Computed values

Compound, Symmetry, System, Theory, Result
Pt3Cu7, C2/m, "(010) surface, 5.6 Å film", r2SCAN meta-GGA, density of states within about 0.2 eV of the Fermi energy 0.478 states/eV per atom
As1 La2 Pd2 Si1, "P6̄m2, #187", "(112̄0) surface plane, film thickness 6.4 Å", optPBE-vdW, density of states within about 0.2 eV of the Fermi energy 0.824 states/eV per atom
Zr2NiCu, P21/m, "(001) surface, 11.9 Å film", HSEsol+SOC, density of states within about 0.2 eV of the Fermi energy 0.592 states/eV per atom
Ti3Mo2Pt, P4/mmm, "(110) surface, 8.9 Å film", BEEF-vdW, density of states within about 0.2 eV of the Fermi energy 1.129 states/eV per atom
intermetallic SrY₂Ni₄Ga₂, "C2/m, #12", "(010) surface plane, film thickness 4.1 Å", HSE06 hybrid DFT, density of states within about 0.2 eV of the Fermi energy 0.383 states/eV per atom
intermetallic NiAuIn₄, "P4/mmm, #123", "(101) surface plane, film thickness 14.6 Å", HSE12, density of states within about 0.2 eV of the Fermi energy 0.348 states/eV per atom
Ru2RhPt, P4mm, -, r2SCAN meta-GGA, density of states within about 0.2 eV of the Fermi energy 1.067 states/eV per atom; average electron speed at the Fermi level 4.986 10⁵ m/s
silver tin selenide (Ag₄SnSe₅), "I4/m, #87", "(001) surface plane, film thickness 5.5 Å", DFT (PBEsol), density of states within about 0.2 eV of the Fermi energy 0.599 states/eV per atom